First-principles data

low-cristobalite SiO₂ (101) facet terminated by single silanols at 4.9/nm², surface O atom (bonded to Si, and to Hf of the adsorbate; 0.4 Å below the adsorbate-free surface's top heavy atom) beside the adsorbed product of the step O-Hf(C5H5)(NMe2)2* + N2H4 → O-Hf(C5H5)(NMe2)(NHNH2)* + HNMe2 (earlier: HfCp(NMe2)3 binds at O-H and loses NMe2 as HNMe2), coverage 0.61 per nm² by r2SCAN ΔSCF on r2SCAN+rVV10 geometries (remark: its lab check passed, but had no case like this; the product may have lower forms) -> O 1s BE (vs. E_vac of the adsorbate-free surface, one-point calibration to experiment) 536.49 eV, oxygen 1s core-electron binding energy shift (ΔCEBE) from the same level in the substrate -1.48 eV, initial-state O 1s chemical shift referenced to the substrate signal -0.75 eV, final-state contribution to the O 1s core-level shift relative to the substrate peak -0.73 eV